Simulation summary

| crystal | space group | functional | result | experiment |
|---|---|---|---|---|
| tetragonal RbLi2AcF6 | P4/mmm | r²SCAN | density 5.79 g/cm³; energy above competing phases 16 meV/atom; cohesive energy 4.94 eV/atom | - |
| monoclinic NaAlSiO4 | Cc | r²SCAN | density 2.59 g/cm³; cohesive energy 5.93 eV/atom | NaAlSiO4 (high nepheline, orthorhombic): density = 2.47 g/cm³ (293 K) |